Computed values

compound; system; method; remark; C_Q (e²qQ/h) of ⁶⁷Zn [MHz]
low-density a-InGaZnO₄ (ρ = 4.75 g/cm³); "Zn atom (bonded to 4 O; 3.39 Å from the defect) at an O vacancy holding one H (charge +1; as H on metal; the missing O was bonded to 3 In; nearest metals In at 1.9 Å, In at 2.1 Å, In at 2.1 Å, Zn at 3.2 Å and Zn at 3.4 Å)"; HSE06 on r2SCAN geometries; "such values missed their lab check; a learned potential made the glass"; -6.1